Crystal & Space group & Case & Functional & Result \\
\hline
V₂NbNi & P4/mmm & - & PBEsol & elastic tensor component C13 138.4 GPa; elastic tensor component C33 297.1 GPa; elastic tensor component C44 44.34 GPa; Voigt-Reuss-Hill Poisson ratio ν_VRH 0.403; longitudinal wave speed c_L in a polycrystal 5.666 km s⁻¹; shear sound speed (polycrystalline) 2.285 km s⁻¹ \\
YLaNi₄Ga₂ & P6̄m2 & - & HSE06 & DOS within ~0.2 eV of E_F 0.463 states/eV per atom \\
LiLa2AuO2Te2 & P-4m2 & +0.75% biaxial strain in the (001) plane & PBEsol & minimum optical phonon frequency ω_min at the Γ point (imaginary modes negative) 38.25 cm^-1 \\
Sc₂Zr₂Ag & I4/mmm & - & PBEsol & bulk modulus B 85 GPa \\